Simulation summary

ordered Sn0.5Si0.5C [R3m], (0001) plane strained biaxially by +0.8% / PBEsol / V/N 13.2 A^3/atom